First-principles data

cobalt hafnium silicide Co2HfSi2 [I4/mmm]; DFT (PBE); ΔHf: -0.76 eV per atom
cation-ordered wurtzite Zn3WN4; PET-OMat-S (machine-learned potential); ΔHf: -0.30 eV per atom
Mn2ZnAl [P4/mmm]; DFT (PBEsol); ΔHf: -0.08 eV per atom
BiSbSe3 [R3m], 2D sheet, 1 ML; rev-vdW-DF2; ΔHf: -0.27 eV per atom
lanthanum yttrium zirconium oxide La3YZr4O14 [R-3m]; r2SCAN meta-GGA; ΔHf: -3.86 eV per atom
Al4N3P [P3m1]; DFT (PBEsol); ΔHf: -1.01 eV per atom
SnSe2 (tin diselenide) [Fd-3m]; DFT-LDA (remark: doubtful: it includes the strain energy of another functional's geometry); ΔHf: -0.28 eV per atom [expt.: SnSe2 (P-3m1): formation enthalpy = -124.7 kJ/mol (298 K)]
ZrSiO4 [P2]; MACE-MPA-0+D3(BJ) (machine-learned potential); ΔHf: -3.08 eV per atom [expt.: ZrSiO4 (phase not stated): formation enthalpy = -2033.4 kJ/mol (298 K)]
rocksalt indium nitride; MACE-MPA-0 (machine-learned potential); ΔHf: 0.25 eV per atom [expt.: InN (P63mc): formation enthalpy = -4.8 kcal/mol (298 K)]
Li4Sc2BiSbS8 [P-1]; LAK (remark: doubtful: it includes the strain energy of another functional's geometry); ΔHf: -1.38 eV per atom
hafnium zirconium titanium nitride Hf3Zr2TiN6 [C2/m]; DFT (PBE) (remark: doubtful: it includes the strain energy of another functional's geometry); ΔHf: -1.82 eV per atom
LiPd4AgAl2 [R-3m]; DFT (PBEsol); ΔHf: -0.66 eV per atom
Ru2Cu3Al5 [C2/m]; r2SCAN meta-GGA (remark: doubtful: it includes the strain energy of another functional's geometry); ΔHf: -0.50 eV per atom
Tl2O (thallium(I) oxide) [R-3m], 2D sheet, 1 ML; PBE+D3 (remark: doubtful: it includes the strain energy of another functional's geometry); ΔHf: -0.52 eV per atom
vanadium tantalum niobium oxide V2TaNbO8 [C222]; SCAN (remark: doubtful: it includes the strain energy of another functional's geometry); ΔHf: -2.82 eV per atom
zinc scandium gallium oxide ZnScGaO4 [Imma]; DFT (PBEsol) (remark: doubtful: it includes the strain energy of another functional's geometry); ΔHf: -2.40 eV per atom
HfSSe [P2/m]; PBE+D3(BJ); ΔHf: -1.51 eV per atom
Lu2O3 (lutetium oxide) [P-3m1]; PBE+D3 (remark: doubtful: it includes the strain energy of another functional's geometry); ΔHf: -3.45 eV per atom [expt.: Lu2O3 (Ia-3): formation enthalpy = -1878 kJ/mol (298 K)]
AlIn5P5As [P1]; DFT (PBE); ΔHf: -0.28 eV per atom
WMo2Si6 [C222]; r²SCAN+rVV10+SOC (remark: doubtful: it includes the strain energy of another functional's geometry); ΔHf: -0.39 eV per atom
gallium aluminum nitride GaAlN2 [P3m1]; DFT-LDA; ΔHf: -1.27 eV per atom
hafnium titanium silicide HfTiSi2 [Pmc21]; DFT (PBE) (remark: doubtful: it includes the strain energy of another functional's geometry); ΔHf: -0.77 eV per atom
CoFe2O4 (cobalt ferrite) [Fd-3m]; DFT (PBEsol); ΔHf: -1.18 eV per atom [expt.: formation enthalpy = -1088.7 kJ/mol (cubic, 298 K)]
CsGeCl3 (cesium germanium chloride) [P21/m]; PET-OMat-S (machine-learned potential); ΔHf: -1.54 eV per atom